First-principles data

HSE06 hybrid DFT gives Ta_Zr (site 1 of 4) in ordered Zr₀.₆₂₅Ti₀.₃₇₅N (Cmm2) (1 in every 10 substituted) a substitution energy of 1.39 eV. PET-OMat-S (machine-learned potential) predicts that Ta_Zr in rock-salt zirconium mononitride (Fm3̄m) (1 in every 27 substituted) has a substitution energy of 1.77 eV. PET-MAD-S 1.6 (machine-learned potential) gives a 2D slab of TaSn₂S₄Se₂ (Cm) (1 monolayer) (remark: doubtful: it includes the strain energy of another functional's geometry) an energy of formation of -0.62 eV/atom. PET-MAD-S 1.6 (machine-learned potential) predicts that TaCu₂Zn₃ (P4/mmm) has a shear modulus (Hill average) of 49.13 GPa, a Young's modulus (Hill average) of 131.3 GPa, an elastic constant C11 of 166.8 GPa, an elastic constant C12 of 113.7 GPa, an elastic constant C13 of 122.3 GPa and an elastic constant C33 of 149.3 GPa. HSE06 hybrid DFT predicts that Mo₃Ti₂S₅Se₅ (Cm) has a calculated band gap of 0.00 eV. DFT (PBEsol) gives Va_V⁰ in VCuZn₆ (P4/mmm) (supercell of 32 atoms) a density of states within about 0.4 eV of the Fermi level of 0.398 states/eV per atom, a spin polarisation near the Fermi level of 8.17 %, a net spin moment of the cell of 1.256 μB and a largest spin moment on one atom of 0.625 μB. DFT (PBEsol) predicts that a (001) slab of MnCo₂ (Cmcm) (film 3.9 angstroms in thickness) has a net moment of 0.80 μB/atom. MS1 predicts that SrSn₂Te₃ (P3̄m1) has a calculated widest gap near the Fermi level of 0.750 eV and a calculated gap between filled and empty levels of 0.750 eV. HSE06 hybrid DFT predicts that a (101̄0) slab of RhCu₅ (R32) (film 6.4 angstroms in thickness) has a work function of 4.41 eV. MACE-MPA-0 (machine-learned potential) predicts that Nb₂AlCo₅ (C222) has a highest zone-centre vibration of the computed cell of 325.2 cm⁻¹ and an energy of mixing from NbAl3 and NbCo3 in the I4/mmm structure of -26.09 meV/atom. r2SCAN+SOC predicts that Ge_Bi in Sc₂SbBi (Pbcm) (1 in every 8 substituted) (remark: doubtful: it includes the strain energy of another functional's geometry) has a substitution energy of 0.49 eV. HSE06 hybrid DFT gives a (010) slab of V₂Ti₂O₇ (P1̄) (film 10.0 angstroms in thickness) (remark: doubtful: the reference from which the result counts may be unsound) a surface energy of 0.57 J/m2. r2SCAN meta-GGA gives Sr_Ba (6-fold site) in Ba₈AuN₂ (C2/m) (doped with 6.25% strontium) a lattice constant a of 16.37 Å, a lattice constant b of 9.795 Å, a lattice constant c of 7.437 Å, a mean distance from the doped site to its nearest neighbour of 2.375 Å and a change in volume per atom of -1.562 %. HSE06 hybrid DFT gives a neutral Pt vacancy (site 3 of 4) in HfPt9Sn2 (P4/mmm) (24-atom cell, from the pure elements) (remark: doubtful: it includes the strain energy of another functional's geometry) a defect formation energy of 1.32 eV. DFT (PBEsol) gives a (001) slab of PbTe₂ (Pa3̄) (film 3.8 angstroms in thickness) a work function of 4.10 eV. EAM (force field) gives Zr₆Fe₇ (R3̄m) (remark: without LO-TO splitting) a top optical phonon of 331 cm-1.